DFT results

## tetragonal Zn$_{4}$Cu$_{3}$La$_{2}$Mg (P$\bar{4}$m2, no. 115), neutral antisite La on the Mg sublattice, 40-atom supercell, elemental reference states
PBEsol results
defect formation energy: 0.2 eV

## W2TiMoTe8 (Pmm2), neutral Te-on-W antisite (site 1 of 2), 24-atom cell, from the pure elements
rVV10 results
defect formation energy: 2.1 eV

## ZnTi$_{3}$C$_{2}$ MAX phase, neutral Ti monovacancy (6-fold site), 48-atom supercell, elemental reference states
SOGGA results
remark: doubtful: it includes the strain energy of another functional's geometry
defect formation energy: 8.1 eV

## Sr2Ga3 (Cmcm), neutral H interstitial, 50-atom cell, Sr-rich
r²SCAN+SOC results
remark: doubtful: it includes the strain energy of another functional's geometry
defect formation energy: -0.3 eV